First-principles data

At the an independent-particle absorption spectrum (r2SCAN, shifted to HSE06's gap) level, orthorhombic DyAsTe (Pnma) (remark: 4f levels left out) shows a zero-frequency birefringence at the independent-particle level of 0.690, a spread of the absorption onset energy E_onset between polarisations of 0.32 eV, an index of refraction n(λ → ∞) at the independent-particle level of 4.20, a high-frequency dielectric constant ε_∞ in the independent-particle approximation of 17.61, a theoretical maximum solar cell efficiency for a film 50 nm thick of 11.0 % and a calculated absorption onset offset E_onset − E_g of 0.12 eV.
At the r2SCAN+U with independent particles and r2SCAN+U's gap, at long wavelengths level, orthorhombic MgV2O5 (Cmcm) shows a zero-frequency birefringence at the independent-particle level of 0.236 and an index of refraction n(λ → ∞) at the independent-particle level of 2.04.
At the an independent-particle absorption spectrum (r2SCAN, shifted to HSE06's gap) level, rhombohedral V3MoO6 (R3) shows a zero-frequency birefringence at the independent-particle level of 0.769, an index of refraction n(λ → ∞) at the independent-particle level of 3.31, a high-frequency dielectric constant ε_∞ in the independent-particle approximation of 10.97, a theoretical maximum solar cell efficiency for a film 50 nm thick of 21.7 % and a calculated absorption onset offset E_onset − E_g of 0.27 eV.
At the r2SCAN with independent particles and HSE06's gap, at long wavelengths level, orthorhombic ZnInAlO4 (Cmcm) shows a zero-frequency birefringence at the independent-particle level of 0.031 and an index of refraction n(λ → ∞) at the independent-particle level of 1.84.
According to r2SCAN+rVV10 with independent particles and HSE06's gap, at long wavelengths, CuMgInTe3 (Cm) has a zero-frequency birefringence at the independent-particle level of 0.078 and an index of refraction n(λ → ∞) at the independent-particle level of 2.80.
At the r2SCAN with independent particles and HSE06's gap, at long wavelengths level, hafnon (hafnium silicate) shows a zero-frequency birefringence at the independent-particle level of 0.055 and an index of refraction n(λ → ∞) at the independent-particle level of 1.86.
According to r2SCAN with independent particles and HSE06's gap, at long wavelengths, Cd2GeO4 (R-3) has a zero-frequency birefringence at the independent-particle level of 0.028 and an index of refraction n(λ → ∞) at the independent-particle level of 1.79.
At the r2SCAN with independent particles and HSE06's gap, at long wavelengths level, orthorhombic MgGe2O5 (Pbam) shows a zero-frequency birefringence at the independent-particle level of 0.041 and an index of refraction n(λ → ∞) at the independent-particle level of 1.82.
According to r2SCAN+U with independent particles and r2SCAN+U's gap, at long wavelengths, monoclinic CaCuV2O7 (P2/c) has a zero-frequency birefringence at the independent-particle level of 0.230 and an index of refraction n(λ → ∞) at the independent-particle level of 2.13.
At the an independent-particle absorption spectrum (r2SCAN+rVV10, shifted to G0W0's gap) level, SbAs3Te6 (P21/m) shows a zero-frequency birefringence at the independent-particle level of 1.249, a spread of the absorption onset energy E_onset between polarisations of 0.24 eV, an index of refraction n(λ → ∞) at the independent-particle level of 5.04, a high-frequency dielectric constant ε_∞ in the independent-particle approximation of 25.42, a theoretical maximum solar cell efficiency for a film 100 nm thick of 16.7 % and a calculated absorption onset offset E_onset − E_g of 0.15 eV.
According to an independent-particle absorption spectrum (r2SCAN+rVV10, shifted to G0W0's gap), rhombohedral As2Te2S (R-3m) has a zero-frequency birefringence at the independent-particle level of 0.910, a spread of the absorption onset energy E_onset between polarisations of 0.02 eV, an index of refraction n(λ → ∞) at the independent-particle level of 5.46, a high-frequency dielectric constant ε_∞ in the independent-particle approximation of 29.83, a theoretical maximum solar cell efficiency for a film 100 nm thick of 23.3 % and a calculated absorption onset offset E_onset − E_g of 0.18 eV.
According to r2SCAN with independent particles and HSE06's gap, at long wavelengths, tetragonal lithium indium oxide has a zero-frequency birefringence at the independent-particle level of 0.014 and an index of refraction n(λ → ∞) at the independent-particle level of 1.91.